First-principles data

InGa$_{2}$Hf$_{3}$Se$_{9}$ in #162 by r²SCAN+rVV10 => density 6.49 g/cm³, energy above competing phases 11 meV/atom, cohesive energy 4.72 eV/atom
MnCoC in #14 by r2SCAN => density 7.13 g/cm³, energy above competing phases 199 meV/atom, cohesive energy 5.12 eV/atom, states at Fermi level 0.54 per eV per atom
W8OsSi18 in I4/mmm by r2SCAN => density 9.97 g/cm³, energy above competing phases 57 meV/atom, cohesive energy 6.05 eV/atom, states at Fermi level 0.19 per eV per atom
CsDyIr4Ge4 in P4/mmm by r2SCAN => density 10.53 g/cm³, energy above competing phases 26 meV/atom, states at Fermi level 0.38 per eV per atom
Ag$_{2}$VO$_{4}$ in #166, ISPIN = 1 by r2SCAN => density 6.11 g/cm³, cohesive energy 4.43 eV/atom, states at Fermi level 0.689 per eV per atom
Ta$_{2}$VCdP$_{2}$S$_{2}$ in #166, ISPIN = 1 by r2SCAN => density 7.65 g/cm³, cohesive energy 5.22 eV/atom, states at Fermi level 0.413 per eV per atom
La$_{2}$BN$_{3}$ in #14 by r2SCAN => density 6.30 g/cm³, cohesive energy 6.20 eV/atom
CsLi$_{14}$TaSb$_{4}$S$_{20}$ in #4 by r²SCAN+rVV10 => density 2.77 g/cm³, energy above competing phases 23 meV/atom, cohesive energy 3.67 eV/atom
NbInGa$_{6}$Sb$_{8}$ in #216 by r²SCAN+rVV10 => density 5.57 g/cm³, energy above competing phases 171 meV/atom, cohesive energy 3.19 eV/atom
CdGeN$_{2}$ (cadmium germanium nitride) in #33 by r2SCAN => density 6.72 g/cm³, energy above competing phases -10 meV/atom, cohesive energy 3.72 eV/atom
La5Te4 in I4/m by r2SCAN => density 6.06 g/cm³, energy above competing phases 87 meV/atom, cohesive energy 4.74 eV/atom, states at Fermi level 0.82 per eV per atom
SbB3O6 in Pa-3 by r2SCAN => density 2.30 g/cm³, energy above competing phases 53 meV/atom, cohesive energy 6.05 eV/atom
TiVSbO6 in P-421m by r²SCAN+U => density 5.37 g/cm³, energy above competing phases 10 meV/atom
CrTe$_{2}$ (chromium ditelluride) in #156 by r²SCAN+rVV10 => density 6.56 g/cm³, cohesive energy 3.24 eV/atom, states at Fermi level 0.499 per eV per atom
GeNb$_{7}$S$_{16}$ in #2 by r²SCAN+rVV10 => density 4.28 g/cm³, energy above competing phases 68 meV/atom, cohesive energy 5.25 eV/atom
Ti2WRu5B2 in P4/mbm by r2SCAN => density 10.43 g/cm³, energy above competing phases -12 meV/atom, cohesive energy 6.67 eV/atom, states at Fermi level 0.20 per eV per atom